Calculated properties

At the PBE0-D3(BJ)/SMD//B3LYP-D4 level, the oxidative attack of HO2⁻ on the Si–Si bond of the SiHF2–SiH3 cluster model of Si in water (with 3 extra water molecules treated explicitly, 1 mol L⁻¹ etchant, oxidation via a multistep mechanism) (remark: this method missed its lab check; no saddle was found, so a constrained structure stands in for it; in ωB97M-V/SMD it lies below a neighboring minimum, so is no barrier from that side) shows a ΔG of TS1 for Si-O bond formation at 25 °C with respect to the separate reactants of 17.6 kJ mol⁻¹.